DFT results

1. Cu7Zn2Ga2 [Imm2], (010) surface, 5.4 Å film: MS-B86bl (remark: doubtful: it includes the strain energy of another functional's geometry) E_surf 1.28 J/m²
2. potassium silver gold telluride K2AgAuTe2 [P-6m2, No. 187], (11-20) surface plane, 7.0-Å-thick slab: MACE-MPA-0 (machine-learned potential) E_surf 0.28 J/m²
3. CaAlSiN3 (calcium aluminum silicon nitride) [P21, No. 4], (100) surface plane, 9.8-Å-thick slab: hybrid DFT (HSE06) E_surf 1.58 J/m²
4. LaPdAuIn [R3m], (11-20) surface, 4.7 Å film: DFT-PBEsol E_surf 0.95 J/m²
5. (010)-oriented BaIS surface [C2/m, No. 12], 12.7-Å-thick slab: PET-OMat-S (machine-learned potential) E_surf 0.22 J/m²
6. (10-10)-oriented intermetallic Sc4RhInGa2 surface [R-3m, No. 166], 6.8-Å-thick slab: HSE12s (remark: doubtful: it includes the strain energy of another functional's geometry) E_surf 1.29 J/m²
7. niobium cobalt silicide Nb2CoSi2 [C2/m, No. 12], (010) surface plane, 5.5-Å-thick slab: DFT-PBEsol E_surf 3.00 J/m²
8. (001)-oriented intermetallic Ru4Ni3 surface [C2/m, No. 12], 7.6-Å-thick slab: r2SCAN+rVV10 E_surf 3.16 J/m²
9. indium tin antimonide InSnSb [P3m1, No. 156], (11-20) surface plane, 4.3-Å-thick slab: DFT (LDA) (remark: doubtful: it includes the strain energy of another functional's geometry) E_surf 0.50 J/m²
10. RuRhAlSi [F-43m], (110) surface, 4.2 Å film: hybrid DFT (HSE06) (remark: doubtful: it includes the strain energy of another functional's geometry) E_surf 2.05 J/m²
11. (11-20)-oriented intermetallic Sr2IrZn surface [R3m, No. 160], 10.8-Å-thick slab: hybrid DFT (HSE06) (remark: doubtful: it includes the strain energy of another functional's geometry) E_surf 0.69 J/m²
12. FeZn [P4/mmm], (110) surface, 10.7 Å film: r2SCAN+rVV10 (remark: doubtful: it includes the strain energy of another functional's geometry) E_surf 2.11 J/m²
13. lanthanum iridium cobalt oxide LaIrCoO6 [P312, No. 149], (11-20) surface plane, 10.1-Å-thick slab: DFT-PBEsol E_surf 1.24 J/m²
14. (11-20)-oriented B2Ga2InP5 surface [R3m, No. 160], 7.3-Å-thick slab: DFT (LDA) (remark: doubtful: it includes the strain energy of another functional's geometry) E_surf 0.64 J/m²
15. (11-20)-oriented BiCHf2 surface [P63/mmc, No. 194], 6.8-Å-thick slab: SevenNet-0 (machine-learned potential) E_surf 1.37 J/m²
16. SrTiN2 [P4/nmm], (100) surface, 17.3 Å film: hybrid DFT (HSE06) E_surf 1.30 J/m²
17. (110)-oriented intermetallic MgYAuCu surface [F-43m, No. 216], 7.1-Å-thick slab: hybrid DFT (HSE06) (remark: doubtful: it includes the strain energy of another functional's geometry) E_surf 1.02 J/m²
18. TiNbSi4 [F222], (110) surface, 4.1 Å film: DFT-PBEsol E_surf 2.17 J/m²
19. Au2SnBi [P-6m2], (11-20) surface, 8.9 Å film: HISS (remark: doubtful: it includes the strain energy of another functional's geometry) E_surf 0.58 J/m²
20. (010)-oriented FO3SeY surface [P21/m, No. 11], 14.0-Å-thick slab: hybrid DFT (HSE06) E_surf 0.42 J/m²
21. magnesium ruthenium phosphide Mg2Ru2P [P4/mbm, No. 127], (100) surface plane, 6.0-Å-thick slab: PET-OMAD-S (machine-learned potential) E_surf 2.00 J/m²
22. (110)-oriented intermetallic MgSc2Zn surface [Fm-3m, No. 225], 9.7-Å-thick slab: DFT-PBEsol E_surf 1.20 J/m²
23. Pd8CuGe2 [Immm], (001) surface, 17.2 Å film: DFT (r2SCAN) E_surf 1.48 J/m²
24. strontium calcium indium nitride Sr2Ca2In2N [I41/amd, No. 141], (110) surface plane, 3.6-Å-thick slab: DFT-PBEsol E_surf 0.64 J/m²